r2SCAN on r2SCAN+rVV10 geometries gives an F atom (bonded to Cl, and to Al of the surface) of intact adsorbed ClF3 on non-crystalline Al2O3 carrying 7.2 OH per nm² of surface (areal coverage of 0.90 per square nanometer) (remark: one small patch, and a learned potential made the glass; the surface is metastable, as it has a lower form; at best metastable, as a reacted form is lower) a ground-state QTAIM charge of F of -0.64 e, an atoms-in-molecules (AIM) charge on F with the core vacancy present and its charge counted of -0.01 e and an extra electrons in the adsorbate's Bader volumes with the core hole relative to the ground state (overestimate of charge transfer) of 0.19.
r²SCAN gives F_{i} in quartz (silicon(IV) oxide) (space group P3221) (charge +1, atom: F with 1 O at 1.47 Å, part of the defect) (remark: metastable, as the same atoms form a lower defect; a lower, rearranged state exists) a F Bader charge q (ground state) of -0.15 e.